Computed values

r2SCAN+U gives orthorhombic CuTa2O6 (Pmmm) an energy of formation of -2.7 eV/atom.
r2SCAN meta-GGA predicts that As$_3$AuGaLi$_3$Zn (301) (C222$_1$, orthorhombic) has a surface energy of 0.5 J/m2.
derived from AMSET without the carriers' screening of phonons (r2SCAN's bands fitted to HSE06's, with spin-orbit coupling), and from the phonons' Boltzmann equation (r2SCAN) predicts that Cu$_3$Po$_4$Ta (P$\bar{4}$3m, cubic) (temperature: 300) has a peak figure of merit with electrons at 900 K for the lattice scaled from 300 K of 2.45.
DFT (PBEsol) gives CaN$_4$Na (I4$_1$/amd, tetragonal) a net moment of 0.0 μB/atom.
r2SCAN+rVV10 gives CaCo$_4$Sb$_{10}$Sn$_2$ (P1, triclinic) (temperature: 300) a lattice thermal conductivity in its best direction at 300 K by the Boltzmann equation in r2SCAN of 4.02 W/(m K), a mean lattice thermal conductivity with one isotope of each element at 300 K by the Boltzmann equation in r2SCAN of 3.96 W/(m K), a share of the heat-carrying phonons' scattering that is by four-phonon collisions at 300 K by the Boltzmann equation in r2SCAN of 10.8 %, a free path beyond which half of the heat is carried at 300 K by the Boltzmann equation in r2SCAN of 57.9 nm, a lattice thermal conductivity along a at 300 K by the Boltzmann equation in r2SCAN of 3.91 W/(m K) and a lattice thermal conductivity along b at 300 K by the Boltzmann equation in r2SCAN of 3.96 W/(m K).
HSE06+D3 predicts that NdO$_3$Sm (R$\bar{3}$, rhombohedral) (remark: 4f moments left out) has a net moment of 0.0 μB/atom.
r2SCAN+U predicts that Cu3CdO4 (Pm-3n) has a calculated band gap of 0.9 eV.
r2SCAN+rVV10 predicts that Ga$_2$Te$_5$Zn$_4$ (102) (I4$_1$/amd, tetragonal) has a surface energy of 0.6 J/m2.
r2SCAN+U predicts that FeO$_3$Sb (Pnma, orthorhombic) has a calculated least direct gap of 0.97 eV.
r2SCAN, with independent particles gives Fe$_2$Ir (Cmcm, orthorhombic) a film's extinction coefficient k at 193 nm of 1.88, a film's refractive index n at 193 nm of 1.16 and a thickness for an optical density of 3 at 193 nm of 59 nm.
r2SCAN meta-GGA gives GdNO$_6$W$_2$ (Pa$\bar{3}$, cubic) a volume of 22 Å³/atom.
r2SCAN meta-GGA gives CaHf$_2$N$_3$ (Pnma, orthorhombic) a width of the clear window above the lowest plasmon of 0.67 eV, a width of the hyperbolic range of photon energy of 0.00 eV, a chroma C* of 39, a lightness L* of 46, a redness a* of 39 and a yellowness b* of 3.
r2SCAN+rVV10 gives Mg$_3$S$_4$V (0001) (P6$_3$/mmc, hexagonal) (remark: may be polar) a surface energy of 1.6 J/m2.
r2SCAN meta-GGA predicts that HoBeB4 (Cmmm) (remark: 4f levels left out) has a calculated band gap of 0.0 eV.
r2SCAN meta-GGA predicts that HfMo (100) (Pm$\bar{3}$m, cubic) has a surface energy of 2.1 J/m2.
r2SCAN meta-GGA gives the (01-15) surface of Hf4CN3 (R-3m) a surface energy of 2.0 J/m2.